{"formula": "Al₃B₅C", "sg": "#38", "case": "(001) biaxial strain, ε = +1.5%", "xc": "DFT (LDA)", "density of electronic states g(E) within roughly 0.2 eV on either side of the Fermi level [states/eV per atom]": 0.178}
{"formula": "HfZr₂Ti₂N₅", "sg": "#166", "case": "(0001) biaxial strain, ε = -1.6%", "xc": "DFT (LDA)", "density of electronic states g(E) within roughly 0.2 eV on either side of the Fermi level [states/eV per atom]": 0.373}